RPBE run on As dangling bond with two Ga and one Al back bonds near the interface between Al2O3 and As-terminated GaAs(001), 1.0 Å into the GaAs from interface 2, the lower As-terminated (001) face of GaAs against Al2O3, total charge 0, reaction: among the atoms of As• + HF, a step that breaks As-H and Al-F and forms As-H and Al-F (remark: one path at one site in one model; an end point may not be fully relaxed; not checked against measurements) finished: ΔE_rxn = 1.02 eV
HISS run on near-interface Si dangling bond with three Si neighbours in HfO2/SiO2/Si(001), 0.4 Å into the Si from interface 1, the upper (001) face of Si against SiO2, total charge +1, reaction: Si-H + H on an anion → bare Si + H2 (remark: one path at one site in one model; the reactants have a lower arrangement; the products have a lower arrangement; the same calculation in HSE06 missed its lab check) finished: ΔE_rxn = 0.44 eV
r2SCAN run on O-vacancy defect near the interface between SiO2 and Si(001), 0.0 Å into the Si from interface 1, total charge 0, reaction: Si-Si + HF → Si-F + H-Si (remark: one path at one site in one model; an end point may not be fully relaxed; the path dips below its start; the path dips below its end; the reactants have a lower arrangement; not checked against measurements) finished: ΔE_rxn = -0.20 eV
RPBE run on regular Si-N bond near the interface of nitrided SiO2 on the polar faces of 4H-SiC, 0.3 Å into the amorphous SiO2 from interface 1, the Si face, (0001), of 4H-SiC against nitrided SiO2, total charge 0, reaction: Si-N + H2 → Si-H + H-N (remark: one path at one site in one model; not checked against measurements) finished: ΔE_rxn = 0.76 eV
HISS run on a Si dangling bond (backed by two Ge and one Si) near the interface of HfO2/SiO2 on Si0.75Ge0.25(001) strained to Si, 0.6 Å into the Si0.75Ge0.25 from interface 4, the lower (001) face of Si0.75Ge0.25 against SiO2, total charge 0, reaction: Si• + HCl → Si-Cl + H (remark: one path at one site in one model; the released atom ends up bonded, not free; not checked against measurements) finished: ΔE_rxn = -0.30 eV
HISS run on Al-N3 dangling bond near the polar Al0.25Ga0.75N/Si3N4 interfaces, 0.7 Å into the Al0.25Ga0.75N from interface 1, the metal face, (0001), of Al0.25Ga0.75N against Si3N4, total charge 0, reaction: Al-H + H′2 → Al-H′ + HH′ (remark: one path at one site in one model; not checked against measurements) finished: ΔE_rxn = 0.00 eV
RPBE run on a regular Ga-O bond near the interface of amorphous Al2O3 on amorphous InGaZnO4, 2.3 Å into the amorphous InGaZnO4 from interface 1, total charge 0, reaction: among the atoms of Ga-O + H2, a step that breaks Ga-O, In-O, In-O, In-O, Zn-O, Zn-O, Zn-O, O-Al and H-H and forms In-O, In-O, Zn-O, Zn-H, Zn-O, O-H and O-Al (remark: one path at one site in one model; may include a change elsewhere in the stack; not checked against measurements) finished: ΔE_rxn = 0.92 eV
HSE06 run on near-interface As dangling-bond trap with Al, Ga and In back bonds (one of each) for Al₂O₃ on As-terminated In₀.₅Ga₀.₅As(001), 1.0 Å into the In0.5Ga0.5As from interface 2, the lower As-terminated (001) face of In0.5Ga0.5As against Al2O3, total charge +1, reaction: As-H + H on an anion → bare As + H2 (remark: one path at one site in one model; the bonds that change differ from those named; an end point may not be fully relaxed; the path dips below its start; not checked against measurements) finished: ΔE_rxn = 0.60 eV
RPBE run on O vacancy near the amorphous HfO2/amorphous InGa3Zn2O8 interface, 0.7 Å into the amorphous InGa3Zn2O8 from interface 1, total charge 0, reaction: the O vacancy + H2 → 2 H on its cations (remark: one path at one site in one model; an end point may not be fully relaxed; the products have a lower arrangement; not checked against measurements) finished: ΔE_rxn = 1.06 eV
HSE06 run on O vacancy near the amorphous SiO2/amorphous InGaZnO4 interface, 6.3 Å into the amorphous InGaZnO4 from interface 2, total charge +2, reaction: H in the O vacancy + H on a nearby anion → the vacancy + H2 (remark: one path at one site in one model; the end is hardly a minimum; the reactants have a lower arrangement; not checked against measurements) finished: ΔE_rxn = 0.71 eV
r2SCAN run on regular Al-O bond near the interface of Al2O3 on GaN(0001), 1.6 Å into the amorphous Al2O3 from interface 1, the Ga face, (0001), of GaN against Al2O3, total charge 0, reaction: among the atoms of Al-O + HF, a step that breaks O-Al, Al-O and O-Al and forms Ga-O, O-Al, O-Al, O-Al, Al-O and Al-F (remark: one path at one site in one model; not checked against measurements) finished: ΔE_rxn = -0.22 eV